Calculated properties

Compound  Symmetry  System  Method  Result
B3 Ca4 Eu1 O10  Cm, no. 8  neutral vacant B site  r2SCAN  ΔM_tot per vacancy 1 Bohr magnetons
Bi2Sb2SiO8  Pcca  -  r2SCAN  bulk modulus B 52 GPa
Ba4 Hf4 O13  Immm, no. 71  -  DD-RSH-CAM with spin-orbit coupling  calculated E_gap 6.14 eV
O4 Th1 Zr1  P2/c, no. 13  -  HSE06  calculated E_gap 6.00 eV